Simulation summary

When the reaction Ir(CH2CHCHCH2)Cp(g) + 47/4 O2(g) → Ir(s) + 9 CO2(g) + 11/2 H2O(g) is calculated with r²SCAN+rVV10//rev-vdW-DF2 (remark: this method missed its lab check, putting depositions too far uphill), the reaction energy (electronic) is -50.10 eV, the reaction free energy at 200 °C with each gas at 1 bar is -50.68 eV, the reaction free energy at 300 °C with each gas at 1 bar is -50.88 eV and the reaction free energy at 400 °C with each gas at 1 bar is -51.08 eV. We ran rev-vdW-DF2 with spin-orbit coupling on the polar AbA BcB configuration of parallel bilayer WSe<sub>2</sub> (site order bottom to top, uppercase = anion, symmetric double-gate doping, T<sub>el</sub> = 300 K, fixed ions) (remark: not checked against measurements; rough if the carriers fill a light pocket) and found that its Fermi level relative to the valence band maximum at a hole density of 3×10¹³ cm⁻² is -79 meV, its Fermi level relative to the valence band maximum at a hole density of 1×10¹³ cm⁻² is -32 meV, its Fermi level relative to the valence band maximum at a hole density of 0.3×10¹³ cm⁻² is 7 meV, its Fermi energy minus conduction-band-edge energy for a 2D electron concentration of 0.3×10¹³ cm⁻² is -44 meV, its Fermi energy minus conduction-band-edge energy for a 2D electron concentration of 1×10¹³ cm⁻² is -7 meV and its Fermi energy minus conduction-band-edge energy for a 2D electron concentration of 3×10¹³ cm⁻² is 37 meV.